{"formula": "(0001) corundum-type Ti2O3 surface", "case": "4.6 Å film", "xc": "GGA-PBEsol", "γ_surf [J m⁻²]": 1.30}
{"formula": "(100) orthorhombic Mo2Ta surface", "sg": "Fmmm, #69", "case": "9.5 Å film", "xc": "EAM (force field)", "γ_surf [J m⁻²]": 2.47}